First-principles data

formula; symmetry; functional; remark; magnetic moment [μB/atom]; lab value
Li3TaTe4; I-42m, No. 121; r²SCAN+rVV10; -; 0.00; -
Ti4Pt2B9; P3m1, No. 156; r2SCAN meta-GGA; -; 0.00; -
BaCd4Al12TeSe8S12; Fmm2, No. 42; r2SCAN meta-GGA; -; 0.00; -
Ca4SnAs4; Cc, No. 9; r2SCAN meta-GGA; -; 0.00; -
KLi2Pt6Al12; R-3m; r2SCAN meta-GGA; -; 0.00; -
Pd4S; P-42_1c, No. 114; r2SCAN meta-GGA; -; 0.00; -
Tm2ZrNi2; P-1; BEEF-vdW; 4f moments left out; 0.00; -
Cu3VO4; I-42m, No. 121; r²SCANh; -; 0.00; -
bcc Fe; Im-3m; r2SCAN meta-GGA; -; 2.65; saturation moment per atom = 2.2 μB (bcc)
Ag8Mn7PoF48; P1, No. 1; r2SCAN meta-GGA; -; 0.00; -
Pr2Os3; Immm, No. 71; r²SCAN+rVV10; 4f moments left out; 0.00; -
Li18BeZn5P3; P31m, No. 157; DFT (PBEsol); -; 0.00; -
monoclinic V2O3; -; r²SCAN+U; the magnetic order is undecided; 0.00; -
Ag3ScSb2S6; R3, No. 146; r²SCAN+rVV10; -; 0.00; -
ZrIrSi; Pnma, No. 62; r2SCAN meta-GGA; -; 0.00; -
Be5Sb2Te4; I-4m2, No. 119; r²SCAN+rVV10; -; 0.00; -
Cr2SnF8; P-1, No. 2; r2SCAN meta-GGA; -; 0.00; -
RuPdSi2; P2_1, No. 4; r2SCAN meta-GGA; -; 0.00; -
MnRuIrSi; F-43m, No. 216; r2SCAN meta-GGA; -; 0.00; -
Ni4IrPd3; P4/mmm, No. 123; r2SCAN meta-GGA; -; 0.69; -
Pt2GaSe6; C2/m, No. 12; r²SCAN+D4; -; 0.00; -
ScIr5As; P4/mmm, No. 123; r2SCAN meta-GGA; -; 0.00; -
Li13W15N28; R-3; r2SCAN meta-GGA; the magnetic order is undecided; 0.00; -
Sr2SnSe4; Ama2, No. 40; r²SCAN+rVV10; -; 0.00; -
Hg2ZnBeS4; I-4, No. 82; r2SCAN meta-GGA; -; 0.00; -
PbMg3Ti4O12; Im-3; r2SCAN meta-GGA; -; 0.00; -
Cs2BiGaGeSe3; P-1, No. 2; DFT (PBEsol); -; 0.00; -
Bi12NbO20; I23, No. 197; r²SCAN+rVV10; -; 0.00; -
Hf2N2Po; P-4m2, No. 115; r2SCAN meta-GGA; -; 0.00; -
CuGaSiTe4; I-4, No. 82; HSE06 hybrid DFT; -; 0.00; -
AgIn3P2Te2; P-4m2, No. 115; HSE06+D3; -; 0.00; -
Mg3WO6; R-3; r²SCANh; -; 0.00; -